Calculated properties

| Formula | Symmetry | Case | Method | Density of states within about 0.4 eV of the Fermi level [states/eV per atom] |
|---|---|---|---|---|
| NbSi5C3Ge3 | P3m1 | substitutional N on the C site (site 3 of 3), N doping level: 16.7% | GFN1-xTB (tight binding) | 0.559 |